Computed values

Q: What does r²SCAN give for a slab model of the (0001) surface of TaRh$_{3}$ (about 11 Å thick, with Cu for the outermost Rh)?
A: The electron work function is 4.62 eV.

Task: estimate the r²SCAN result for a Ru$_{4}$Pt$_{3}$(110) slab (I4/mmm) (5.7 Å film).
Answer: electron work function 5.11 eV

Q: What does GGA-PBEsol give for the (010) surface of V11Cr (Cmmm) (12.5 Å film)?
A: The electron work function is 4.88 eV.

Q: What does WC give for a Zr$_{2}$WGe$_{2}$(100) slab (P4/mbm) (6.8 Å film)?
A: The electron work function is 3.70 eV.

Q: What does r²SCAN+SOC give for a CaCu$_{9}$Cd$_{2}$(100) slab (P4/mbm) (4.1 Å film)?
A: The electron work function is 4.39 eV.

Q: What does HISS give for a Mn$_{3}$Fe$_{2}$Co$_{2}$(11-20) slab (R-3m) (4.8 Å film) (remark: doubtful)?
A: The electron work function is 4.32 eV.

Q: What does r²SCAN give for a RhNi(100) slab (I4$_{1}$/amd) (9.0 Å film) (remark: doubtful: the cells may be in different spin or electronic states, so their differences needn't come from the stated change)?
A: The electron work function is 5.06 eV.

Q: What does HSE06 give for an Ag$_{9}$Cu(101) slab (P4/m) (10.1 Å film) (remark: doubtful: the cell, or its vacuum, may be too small for this result)?
A: The electron work function is 3.94 eV.

Task: estimate the HSE06 result for the (0001) surface of MgAg3 (P63/mmc) (7.1 Å film).
Answer: electron work function 4.18 eV

Task: estimate the HSE06 result for a Sn$_{3}$AsTe$_{2}$(110) slab (I4/mmm) (12.1 Å film).
Answer: electron work function 4.47 eV

Task: estimate the r²SCAN result for the (110) surface of SrCa2Au (P4mm) (5.3 Å film).
Answer: electron work function 2.60 eV

Task: estimate the rev-vdW-DF2 result for a sheet of 1T-TiS2 (P-3m1) (2 layers).
Answer: electron work function 5.98 eV